formula, case, theory, remark, result
NH₂O⁻ attack on a GeH₃-SiH₃ cluster representing SiGe with Ge–Si bond rupture in aqueous medium, "with 3 extra water molecules treated explicitly, 1 mol L⁻¹ etchant, direct pathway involving no adduct", r2SCAN-D4/SMD//B3LYP-D4, "this method missed its lab check; no saddle was found, so a constrained structure stands in for it", "Gibbs energy of the first transition state relative to the separated reactants (Ge-O forms and Ge-Si breaks, 25 °C) 112.2 kJ/mol"
cleavage of the Mo–O bond by NH₃ in water for the MoO₂(OH)-OMoO₂OH cluster model of MoO₃, "3 added explicit waters, c(etchant) = 1 mol/L, via initial addition of the new group to the metal", ωB97M-V/SMD//B3LYP-D4, "this method missed its lab check; includes the metal's uptake of water; the metal may hold too few waters; forms with a further bridge, which can be much lower, were left out", "Gibbs energy of the first transition state relative to the separated reactants (Mo-N forms and H transfer, 25 °C) 11.7 kJ/mol; Gibbs energy of the intermediate relative to the separated reactants (with the bond whole and a new group other than water on the metal, 25 °C) -35.0 kJ/mol; Gibbs energy of the product complex relative to the separated reactants (25 °C) -12.5 kJ/mol"